{"formula": "Al4P3As", "sg": "Pmm2", "case": "neutral Al vacancy (next to 4 P), 32-atom cell", "xc": "hybrid DFT (HSE06)", "average outward displacement of the defect's nearest neighbors [Å]": 0.043, "largest displacement magnitude among host-lattice atoms [Å]": 0.084}
{"formula": "YAlN2", "sg": "No. 115", "case": "neutral Y_Al defect, 32-atom cell", "xc": "hybrid DFT (HSE06)", "average outward displacement of the defect's nearest neighbors [Å]": 0.282, "largest displacement magnitude among host-lattice atoms [Å]": 0.288}
{"formula": "NiRe2O8", "sg": "No. 164", "case": "neutral V_O defect (1-fold site), 33-atom cell", "xc": "r²SCAN+rVV10", "average outward displacement of the defect's nearest neighbors [Å]": 0.279, "largest displacement magnitude among host-lattice atoms [Å]": 0.279}
{"formula": "TaPt2S2Se4", "sg": "P3m1", "case": "neutral S-on-Se antisite (site 2 of 4), 36-atom cell", "xc": "r²SCAN+D3(BJ)", "average outward displacement of the defect's nearest neighbors [Å]": -0.052, "largest displacement magnitude among host-lattice atoms [Å]": 0.058}
{"formula": "K3BP2", "sg": "No. 15", "case": "neutral V_B defect, 24-atom cell", "xc": "hybrid DFT (HSE06)", "average outward displacement of the defect's nearest neighbors [Å]": -0.681, "largest displacement magnitude among host-lattice atoms [Å]": 0.690}
{"formula": "SrMg5In2", "sg": "No. 71", "case": "neutral In_Mg defect (9-fold site), 24-atom cell", "xc": "DFT (r2SCAN)", "average outward displacement of the defect's nearest neighbors [Å]": 0.002, "largest displacement magnitude among host-lattice atoms [Å]": 0.042}
{"formula": "Sc3ZrO", "sg": "Cm", "case": "neutral Sc vacancy (site 2 of 4), 30-atom cell", "xc": "DFT (r2SCAN)", "average outward displacement of the defect's nearest neighbors [Å]": 0.164, "largest displacement magnitude among host-lattice atoms [Å]": 0.175}
{"formula": "Pd2Si", "sg": "P4/nmm", "case": "neutral Si vacancy, 24-atom cell", "xc": "DFT (r2SCAN)", "average outward displacement of the defect's nearest neighbors [Å]": 0.053, "largest displacement magnitude among host-lattice atoms [Å]": 0.187}
{"formula": "Sc5RhAu4", "sg": "No. 123", "case": "neutral Sc_Au defect (8-fold site), 40-atom cell", "xc": "DFT (r2SCAN)", "average outward displacement of the defect's nearest neighbors [Å]": 0.110, "largest displacement magnitude among host-lattice atoms [Å]": 0.376}
{"formula": "Co9Se8", "sg": "No. 139", "case": "neutral V_Co defect (7-fold site), 34-atom cell", "xc": "DFT (PBEsol)", "average outward displacement of the defect's nearest neighbors [Å]": -0.014, "largest displacement magnitude among host-lattice atoms [Å]": 0.057}
{"formula": "Sn4Si4C5Ge3", "sg": "No. 1", "case": "neutral V_Si defect (site 1 of 4), 32-atom cell", "xc": "DFT (PBEsol)", "average outward displacement of the defect's nearest neighbors [Å]": -0.438, "largest displacement magnitude among host-lattice atoms [Å]": 1.962}
{"formula": "TlInSb4", "sg": "No. 191", "case": "neutral Sb_Tl defect, 36-atom cell", "xc": "DFT (r2SCAN)", "average outward displacement of the defect's nearest neighbors [Å]": -0.049, "largest displacement magnitude among host-lattice atoms [Å]": 0.190}
{"formula": "ordered Ta0.5Nb0.5N", "sg": "No. 189", "case": "neutral V_N defect, 36-atom cell", "xc": "DFT (r2SCAN)", "average outward displacement of the defect's nearest neighbors [Å]": 0.012, "largest displacement magnitude among host-lattice atoms [Å]": 0.034}
{"formula": "W2MoVTe8", "sg": "No. 156", "case": "neutral vanadium on the W site (site 1 of 2), 36-atom cell", "xc": "r²SCAN+rVV10", "average outward displacement of the defect's nearest neighbors [Å]": -0.035, "largest displacement magnitude among host-lattice atoms [Å]": 0.045}
{"formula": "ZrTi4Fe5", "sg": "P4/mmm", "case": "neutral Zr vacancy, 40-atom cell", "xc": "DFT (r2SCAN)", "remark": "doubtful: the result may have an error that comes from the set-up or the analysis", "average outward displacement of the defect's nearest neighbors [Å]": -0.009}
{"formula": "TaNb2WSe8", "sg": "No. 44", "case": "neutral V_Se defect (site 2 of 4), 24-atom cell", "xc": "r²SCAN+D3(BJ)", "average outward displacement of the defect's nearest neighbors [Å]": 0.201, "largest displacement magnitude among host-lattice atoms [Å]": 0.419}
{"formula": "HfZrS2Se2", "sg": "No. 10", "case": "neutral V_Hf defect (next to 2 S and 4 Se), 24-atom cell", "xc": "r²SCAN+D3(BJ)", "average outward displacement of the defect's nearest neighbors [Å]": -0.175, "largest displacement magnitude among host-lattice atoms [Å]": 1.343}
{"formula": "Na2AgSbCl6", "sg": "No. 146", "case": "neutral V_Sb defect, 40-atom cell", "xc": "DFT (r2SCAN)", "average outward displacement of the defect's nearest neighbors [Å]": 0.142, "largest displacement magnitude among host-lattice atoms [Å]": 0.506}
{"formula": "Ba2Sr3Ca4", "sg": "No. 12", "case": "neutral V_Sr defect (next to 3 Ba, 7 Ca and 2 Sr), 36-atom cell", "xc": "DFT (r2SCAN)", "average outward displacement of the defect's nearest neighbors [Å]": -0.037, "largest displacement magnitude among host-lattice atoms [Å]": 0.267}
{"formula": "Ag3AsO4", "sg": "No. 2", "case": "neutral V_O defect (site 2 of 4), 32-atom cell", "xc": "DFT (r2SCAN)", "average outward displacement of the defect's nearest neighbors [Å]": -0.176, "largest displacement magnitude among host-lattice atoms [Å]": 0.428}
{"formula": "MgFeAlO4", "sg": "No. 74", "case": "neutral V_Mg defect, 28-atom cell", "xc": "DFT (r2SCAN)", "average outward displacement of the defect's nearest neighbors [Å]": 0.091, "largest displacement magnitude among host-lattice atoms [Å]": 0.129}
{"formula": "Pt6AuSn", "sg": "No. 123", "case": "neutral Au_Sn defect, 32-atom cell", "xc": "DFT (r2SCAN)", "average outward displacement of the defect's nearest neighbors [Å]": 0.013, "largest displacement magnitude among host-lattice atoms [Å]": 0.024}
{"formula": "RhNiZn2", "sg": "No. 123", "case": "neutral V_Zn defect, 32-atom cell", "xc": "DFT (r2SCAN)", "average outward displacement of the defect's nearest neighbors [Å]": -0.043, "largest displacement magnitude among host-lattice atoms [Å]": 0.066}
{"formula": "TiRu3Al2", "sg": "No. 123", "case": "neutral Ru_Al defect, 24-atom cell", "xc": "DFT (r2SCAN)", "average outward displacement of the defect's nearest neighbors [Å]": 0.006, "largest displacement magnitude among host-lattice atoms [Å]": 0.041}
{"formula": "V", "sg": "No. 223", "case": "neutral v_V defect (12-fold site), 32-atom cell", "xc": "DFT (r2SCAN)", "average outward displacement of the defect's nearest neighbors [Å]": -0.008, "largest displacement magnitude among host-lattice atoms [Å]": 0.045}
{"formula": "MgCdZnSe3", "sg": "Cm", "case": "neutral Se-on-Mg antisite, 36-atom cell", "xc": "DFT (r2SCAN)", "average outward displacement of the defect's nearest neighbors [Å]": 0.128, "largest displacement magnitude among host-lattice atoms [Å]": 0.247}
{"formula": "Co4NiCu3", "sg": "No. 166", "case": "neutral Cu_Co defect (next to 6 Co, 4 Cu and 2 Ni), 32-atom cell", "xc": "DFT (r2SCAN)", "average outward displacement of the defect's nearest neighbors [Å]": 0.010, "largest displacement magnitude among host-lattice atoms [Å]": 0.038}
{"formula": "ScAu4Zn2Al", "sg": "R-3m", "case": "neutral Sc vacancy, 32-atom cell", "xc": "DFT (r2SCAN)", "average outward displacement of the defect's nearest neighbors [Å]": -0.087, "largest displacement magnitude among host-lattice atoms [Å]": 0.310}
{"formula": "Cs2HfF4Cl2", "sg": "No. 12", "case": "neutral V_F defect, 36-atom cell", "xc": "hybrid DFT (HSE06)", "average outward displacement of the defect's nearest neighbors [Å]": 0.223, "largest displacement magnitude among host-lattice atoms [Å]": 0.475}
{"formula": "Pt3Cu7", "sg": "No. 2", "case": "neutral V_Pt defect (next to 10 Cu and 2 Pt), 30-atom cell", "xc": "DFT (r2SCAN)", "average outward displacement of the defect's nearest neighbors [Å]": -0.048, "largest displacement magnitude among host-lattice atoms [Å]": 0.094}
{"formula": "Ga6Al2P3As5", "sg": "No. 6", "case": "neutral As_Al defect (site 1 of 2), 32-atom cell", "xc": "DFT (r2SCAN)", "average outward displacement of the defect's nearest neighbors [Å]": 0.137, "largest displacement magnitude among host-lattice atoms [Å]": 0.265}
{"formula": "HfTe", "sg": "No. 187", "case": "neutral Hf_Te defect, 36-atom cell", "xc": "DFT (r2SCAN)", "average outward displacement of the defect's nearest neighbors [Å]": -0.037, "largest displacement magnitude among host-lattice atoms [Å]": 0.344}